First-principles data

[PET-OMat-S (machine-learned potential)] B2CoPd in I-4m2 (remark: without LO-TO splitting): highest optical phonon frequency at Γ = 711 cm⁻¹
[GGA-PBE] anduoite (ruthenium diarsenide), +2% biaxial strain in the (001) plane (remark: without LO-TO splitting): highest optical phonon frequency at Γ = 275 cm⁻¹
[SevenNet-l3i5 (machine-learned potential)] AsBiF12Li2 in P-1 (remark: without LO-TO splitting): highest optical phonon frequency at Γ = 653 cm⁻¹
[PBE+U] CdBeF4 in Cmmm (remark: without LO-TO splitting): highest optical phonon frequency at Γ = 794 cm⁻¹
[SevenNet-l3i5 (machine-learned potential)] alpha-BFO, at 5 GPa (remark: without LO-TO splitting): highest optical phonon frequency at Γ = 508 cm⁻¹ [experiment: BiFeO3 (R3c) at ambient pressure: highest zone-centre phonon = 598.84 cm⁻¹ (E mode, highest Raman-active mode)]
[EAM (force field)] L12 Ni3Pt (remark: without LO-TO splitting): highest optical phonon frequency at Γ = 287 cm⁻¹
[r²SCAN+rVV10] ordered Sn0.5Si0.5O2 in Cmmm, at 8 GPa (remark: without LO-TO splitting): highest optical phonon frequency at Γ = 904 cm⁻¹
[SevenNet-l3i5 (machine-learned potential)] C3CrTa2 in C2/m (remark: without LO-TO splitting): highest optical phonon frequency at Γ = 734 cm⁻¹